Calculated properties

According to optB88-vdW//rev-vdW-DF2, CH$_3$ on the Al-terminated (110) surface of Al$_3$Ta precovered with 9.3 C/nm² (slab area 1.4 × 10⁻¹⁴ cm² per cell) (remark: the same calculation in rev-vdW-DF2 missed its lab check on clean surfaces; the surface itself rearranges; the layer rearranges into a lower form than its reference; the layer has a lower arrangement that the search missed; the search may have missed a lower arrangement of the layer; may include a further rebuilding of the surface) has an energy of adsorption (negative = exothermic) of -2.68 eV. According to RPBE, Ni diffusion along the coincidence interface of Rh(111) with β-Si$_3$N$_4$(0001) (lattices matched 25:3 by surface cells, in-plane rotation 30°, Si$_3$N$_4$ lattice strained to fit by 2% and 2%) (remark: the same calculation in r2SCAN missed its lab check; an idealized interface) has a relative energy of substitutional Ni, referenced to the most stable Ni state there of 0.00 eV, an energy difference between the substitutional Ni–vacancy pair on Rh sites and the most stable state of Ni there of 0.71 eV and an interstitial or interstitialcy Ni defect energy, with the most stable Ni state there as zero of 0.79 eV.